According to scalar-relativistic PBE0, an isolated pair of neutral Si and Ti atoms (lowest electronic state found, relative to the separate atoms) (remark: not checked against measurements) has an energy relative to the separated atoms at R = 0.45 Å of 921.9 eV, an energy relative to the separated atoms at R = 0.5 Å of 684.6 eV, an energy relative to the separated atoms at R = 0.6 Å of 408.6 eV, an energy relative to the separated atoms at R = 0.7 Å of 265.0 eV, an energy relative to the separated atoms at R = 0.8 Å of 175.6 eV and an energy relative to the separated atoms at R = 0.9 Å of 112.5 eV.
At the scalar-relativistic r2SCAN level, an isolated pair of neutral C and Lu atoms (lowest electronic state found, relative to the separate atoms) (remark: not checked against measurements) shows an energy relative to the separated atoms at R = 1.1 Å of 21.89 eV, an energy relative to the separated atoms at R = 1.2 Å of 12.03 eV, an energy relative to the separated atoms at R = 1.3 Å of 5.929 eV, an energy relative to the separated atoms at R = 1.4 Å of 2.130 eV, an energy relative to the separated atoms at R = 1.5 Å of -0.272 eV and an energy relative to the separated atoms at R = 1.6 Å of -1.748 eV.
At the scalar-relativistic CCSD(T) level, an isolated Te⁰–La⁰ atom pair (state: lowest found, energy reference: free atoms) (remark: not checked against measurements) shows an energy relative to the separated atoms at R = 1.5 Å of 54.74 eV, an energy relative to the separated atoms at R = 1.6 Å of 38.26 eV, an energy relative to the separated atoms at R = 2 Å of 5.683 eV, an energy relative to the separated atoms at R = 2.2 Å of -0.190 eV and an energy relative to the separated atoms at R = 2.4 Å of -2.972 eV.
At the scalar-relativistic CCSD(T) level, an isolated Ru⁰–Xe⁰ atom pair (state: lowest found, energy reference: free atoms) (remark: not checked against measurements) shows an energy relative to the separated atoms at R = 2.6 Å of 0.434 eV, an energy relative to the separated atoms at R = 2.8 Å of 0.167 eV, an energy relative to the separated atoms at R = 3 Å of 0.052 eV and an energy relative to the separated atoms at R = 3.25 Å of -0.006 eV.
At the scalar-relativistic r2SCAN level, an isolated Al⁰–Nb⁰ atom pair (state: lowest found, energy reference: free atoms) (remark: not checked against measurements) shows an energy relative to the separated atoms at R = 1.8 Å of 2.591 eV, an energy relative to the separated atoms at R = 2 Å of 0.095 eV, an energy relative to the separated atoms at R = 2.2 Å of -1.435 eV and an energy relative to the separated atoms at R = 2.4 Å of -2.068 eV.
According to scalar-relativistic MP2, an isolated Ne⁰–Sr⁰ atom pair (state: lowest found, energy reference: free atoms) (remark: not checked against measurements) has an energy relative to the separated atoms at R = 0.5 Å of 803.7 eV, an energy relative to the separated atoms at R = 0.6 Å of 469.7 eV, an energy relative to the separated atoms at R = 0.7 Å of 275.8 eV, an energy relative to the separated atoms at R = 0.8 Å of 166.4 eV, an energy relative to the separated atoms at R = 0.9 Å of 104.9 eV and an energy relative to the separated atoms at R = 1 Å of 69.30 eV.
At the scalar-relativistic CCSD(T) level, an isolated Cr⁰–Pb⁰ atom pair (state: lowest found, energy reference: free atoms) (remark: not checked against measurements; lacks spin-orbit coupling, which matters here) shows an energy relative to the separated atoms at R = 1.6 Å of 16.26 eV, an energy relative to the separated atoms at R = 1.8 Å of 6.394 eV, an energy relative to the separated atoms at R = 2 Å of 2.053 eV, an energy relative to the separated atoms at R = 2.2 Å of 0.118 eV and an energy relative to the separated atoms at R = 2.4 Å of -0.830 eV.
According to scalar-relativistic ωB97M-V, an isolated As⁰–Rh⁰ atom pair (state: lowest found, energy reference: free atoms) (remark: not checked against measurements) has an energy relative to the separated atoms at R = 0.3 Å of 9236.3 eV, an energy relative to the separated atoms at R = 0.35 Å of 6159.9 eV, an energy relative to the separated atoms at R = 0.4 Å of 4302.8 eV, an energy relative to the separated atoms at R = 0.45 Å of 3113.3 eV, an energy relative to the separated atoms at R = 0.5 Å of 2220.7 eV and an energy relative to the separated atoms at R = 0.6 Å of 1181.0 eV.
At the scalar-relativistic ωB97M-V level, an isolated Ca⁰–Hg⁰ atom pair (state: lowest found, energy reference: free atoms) (remark: not checked against measurements) shows an energy relative to the separated atoms at R = 2.2 Å of 3.147 eV, an energy relative to the separated atoms at R = 2.4 Å of 1.693 eV, an energy relative to the separated atoms at R = 2.6 Å of 0.875 eV, an energy relative to the separated atoms at R = 2.8 Å of 0.420 eV, an energy relative to the separated atoms at R = 3 Å of 0.171 eV and an energy relative to the separated atoms at R = 3.25 Å of 0.016 eV.
At the scalar-relativistic r2SCAN level, an isolated Sc⁰–Y⁰ atom pair (state: lowest found, energy reference: free atoms) (remark: not checked against measurements) shows an energy relative to the separated atoms at R = 2 Å of 0.550 eV, an energy relative to the separated atoms at R = 2.2 Å of -0.516 eV and an energy relative to the separated atoms at R = 2.4 Å of -0.959 eV.
According to scalar-relativistic LDA, an isolated H⁰–Ta⁰ atom pair (state: lowest found, energy reference: free atoms) (remark: not checked against measurements) has an energy relative to the separated atoms at R = 0.3 Å of 492.6 eV, an energy relative to the separated atoms at R = 0.35 Å of 337.1 eV and an energy relative to the separated atoms at R = 0.4 Å of 239.0 eV.
At the scalar-relativistic CCSD(T) level, an isolated C⁰–Ar⁰ atom pair (state: lowest found, energy reference: free atoms) (remark: not checked against measurements) shows an energy relative to the separated atoms at R = 0.8 Å of 74.88 eV, an energy relative to the separated atoms at R = 0.9 Å of 44.82 eV, an energy relative to the separated atoms at R = 1 Å of 27.01 eV, an energy relative to the separated atoms at R = 1.1 Å of 16.53 eV, an energy relative to the separated atoms at R = 1.2 Å of 10.36 eV and an energy relative to the separated atoms at R = 1.3 Å of 6.690 eV.
According to scalar-relativistic MP2, an isolated F⁰–Au⁰ atom pair (state: lowest found, energy reference: free atoms) (remark: not checked against measurements) has an energy relative to the separated atoms at R = 1.2 Å of 23.60 eV, an energy relative to the separated atoms at R = 1.3 Å of 12.13 eV, an energy relative to the separated atoms at R = 1.4 Å of 5.226 eV, an energy relative to the separated atoms at R = 1.5 Å of 1.176 eV, an energy relative to the separated atoms at R = 1.6 Å of -1.113 eV and an energy relative to the separated atoms at R = 1.8 Å of -2.895 eV.
At the scalar-relativistic ωB97M-V level, an isolated pair of neutral Xe and Cs atoms (lowest electronic state found, relative to the separate atoms) (remark: not checked against measurements) shows an energy relative to the separated atoms at R = 3.75 Å of 0.073 eV and an energy relative to the separated atoms at R = 4 Å of 0.033 eV.
According to scalar-relativistic MP2, an isolated Mn⁰–Ba⁰ atom pair (state: lowest found, energy reference: free atoms) (remark: not checked against measurements; less sure, as one determinant describes the pair poorly; far from CCSD(T), as second order isn't enough) has an energy relative to the separated atoms at R = 1.5 Å of 15.88 eV and an energy relative to the separated atoms at R = 2 Å of 0.846 eV.
At the scalar-relativistic PBE0 level, an isolated Li⁰–Tc⁰ atom pair (state: lowest found, energy reference: free atoms) (remark: not checked against measurements) shows an energy relative to the separated atoms at R = 0.1 Å of 8804.5 eV, an energy relative to the separated atoms at R = 0.125 Å of 6072.3 eV, an energy relative to the separated atoms at R = 0.15 Å of 4392.6 eV, an energy relative to the separated atoms at R = 0.2 Å of 2566.5 eV, an energy relative to the separated atoms at R = 0.25 Å of 1667.0 eV and an energy relative to the separated atoms at R = 0.3 Å of 1142.4 eV.
At the scalar-relativistic ωB97M-V level, an isolated pair of neutral Ni and Pb atoms (lowest electronic state found, relative to the separate atoms) (remark: not checked against measurements) shows an energy relative to the separated atoms at R = 0.8 Å of 492.7 eV and an energy relative to the separated atoms at R = 0.9 Å of 304.6 eV.
At the scalar-relativistic ωB97M-V level, an isolated Mg⁰–Sr⁰ atom pair (state: lowest found, energy reference: free atoms) (remark: not checked against measurements) shows an energy relative to the separated atoms at R = 0.5 Å of 959.0 eV, an energy relative to the separated atoms at R = 0.6 Å of 550.5 eV, an energy relative to the separated atoms at R = 0.7 Å of 326.5 eV, an energy relative to the separated atoms at R = 0.8 Å of 207.2 eV, an energy relative to the separated atoms at R = 0.9 Å of 140.0 eV and an energy relative to the separated atoms at R = 1 Å of 98.78 eV.
According to scalar-relativistic PBE0, an isolated He⁰–Au⁰ atom pair (state: lowest found, energy reference: free atoms) (remark: not checked against measurements) has an energy relative to the separated atoms at R = 0.1 Å of 9629.0 eV, an energy relative to the separated atoms at R = 0.125 Å of 6559.6 eV, an energy relative to the separated atoms at R = 0.15 Å of 4666.3 eV, an energy relative to the separated atoms at R = 0.2 Å of 2583.5 eV, an energy relative to the separated atoms at R = 0.25 Å of 1582.3 eV and an energy relative to the separated atoms at R = 0.3 Å of 1042.9 eV.
At the scalar-relativistic ωB97M-V level, an isolated B⁰–Na⁰ atom pair (state: lowest found, energy reference: free atoms) (remark: not checked against measurements) shows an energy relative to the separated atoms at R = 0.6 Å of 101.6 eV, an energy relative to the separated atoms at R = 0.7 Å of 60.14 eV, an energy relative to the separated atoms at R = 0.8 Å of 37.42 eV, an energy relative to the separated atoms at R = 0.9 Å of 24.56 eV, an energy relative to the separated atoms at R = 1 Å of 16.93 eV and an energy relative to the separated atoms at R = 1.1 Å of 12.11 eV.
According to scalar-relativistic MP2, an isolated V⁰–Cu⁰ atom pair (state: lowest found, energy reference: free atoms) (remark: not checked against measurements) has an energy relative to the separated atoms at R = 0.25 Å of 7320.4 eV, an energy relative to the separated atoms at R = 0.3 Å of 4715.1 eV, an energy relative to the separated atoms at R = 0.35 Å of 3209.0 eV, an energy relative to the separated atoms at R = 0.4 Å of 2284.9 eV, an energy relative to the separated atoms at R = 0.45 Å of 1618.4 eV and an energy relative to the separated atoms at R = 0.5 Å of 1132.8 eV.
At the scalar-relativistic PBE0 level, an isolated system of two neutral cadmium atoms (state: lowest found, energy reference: free atoms) (remark: not checked against measurements) shows an energy relative to the separated atoms at R = 1.4 Å of 50.52 eV, an energy relative to the separated atoms at R = 1.5 Å of 33.54 eV, an energy relative to the separated atoms at R = 1.6 Å of 22.35 eV, an energy relative to the separated atoms at R = 1.8 Å of 10.06 eV, an energy relative to the separated atoms at R = 2 Å of 4.626 eV and an energy relative to the separated atoms at R = 2.2 Å of 2.150 eV.
According to scalar-relativistic ωB97M-V, an isolated Cr⁰–Hf⁰ atom pair (state: lowest found, energy reference: free atoms) (remark: not checked against measurements) has an energy relative to the separated atoms at R = 0.7 Å of 639.6 eV, an energy relative to the separated atoms at R = 0.8 Å of 358.8 eV and an energy relative to the separated atoms at R = 0.9 Å of 205.6 eV.
At the scalar-relativistic LDA level, an isolated pair of neutral In and Ir atoms (lowest electronic state found, relative to the separate atoms) (remark: not checked against measurements) shows an energy relative to the separated atoms at R = 0.9 Å of 457.3 eV and an energy relative to the separated atoms at R = 1 Å of 287.0 eV.